Crystal & Space group & Case & Functional & Remark & Result \\
\hline
rhombohedral Sc$_{4}$PdNi$_{2}$Zn & R$\bar{3}$m, #166 & Mn-on-Sc substitution (Mn$_{\mathrm{Sc}}$) (next to 4 Ni, 1 Pd and 3 Zn), 1 in 16 & DFT-r2SCAN & - & density of states within about 0.4 eV of the Fermi level 0.650 states/eV per atom; spin polarisation near the Fermi level -0.29 %; net spin moment of the cell 4.646 μB; largest spin moment on one atom 4.156 μB \\
YCo3Ga2 & P6/mmm & - & SCAN+rVV10 & - & density of states within about 0.4 eV of the Fermi level 0.635 states/eV per atom; spin polarisation near the Fermi level -31.39 %; largest spin moment on one atom 1.696 μB \\
C15 ScAl$_{2}$ & Fd$\bar{3}$m, #227 & Hf-on-Sc substitution (Hf$_{\mathrm{Sc}}$), 1 in 8 & AM05 & - & density of states within about 0.4 eV of the Fermi level 0.528 states/eV per atom \\
orthorhombic Ag$_{4}$Zn$_{2}$Al & Cmmm, #65 & neutral Al vacancy defect (Vac$_{\mathrm{Al}}$), 28-atom cell & HISS & - & density of states within about 0.4 eV of the Fermi level 0.248 states/eV per atom \\
triclinic Sn$_{3}$Te$_{2}$S$_{2}$ & P$\bar{1}$, #2 & Bi-on-Te substitution (Bi$_{\mathrm{Te}}$), 1 in 10 & DFT-r2SCAN & - & density of states within about 0.4 eV of the Fermi level 0.336 states/eV per atom \\
orthorhombic VCrB$_{2}$ & Amm2, #38 & Ti-on-vanadium substitution (Ti$_{\mathrm{V}}$), 1 in 7 & r2SCAN+SOC & - & density of states within about 0.4 eV of the Fermi level 0.475 states/eV per atom \\
tetragonal Ca$_{2}$Pt$_{7}$CuP$_{3}$ & I$\bar{4}$m2, #119 & neutral Cu self-interstitial (Cu$_{\mathrm{i}}$), 26-atom cell & DFT-r2SCAN & - & density of states within about 0.4 eV of the Fermi level 0.389 states/eV per atom \\
triclinic copper(II) tungstate & - & Ir-on-Cu substitution (Ir$_{\mathrm{Cu}}$), 1 in 4 & DFT-HSE06 & not the ground state & density of states within about 0.4 eV of the Fermi level 0.015 states/eV per atom; net spin moment of the cell 2 μB; largest spin moment on one atom 0.794 μB \\
monoclinic La$_{4}$IrO$_{7}$ & C2/m, #12 & - & GAM & - & density of states within about 0.4 eV of the Fermi level 0.230 states/eV per atom \\
triclinic BaRhPdBi$_{2}$ & P$\bar{1}$, #2 & Sb-on-Bi substitution (Sb$_{\mathrm{Bi}}$) (5-fold site), 1 in 12 & r2SCAN+SOC & - & density of states within about 0.4 eV of the Fermi level 0.583 states/eV per atom \\
tetragonal Pd$_{2}$Au$_{2}$Bi & P4/mbm, #127 & - & optB88-vdW & - & density of states within about 0.4 eV of the Fermi level 0.437 states/eV per atom \\
monoclinic TaW$_{3}$S$_{5}$Se$_{3}$ & Cm, #8 & neutral S vacancy defect (Vac$_{\mathrm{S}}$) (site 5 of 5), 24-atom cell & r2SCAN+SOC & - & density of states within about 0.4 eV of the Fermi level 0.299 states/eV per atom \\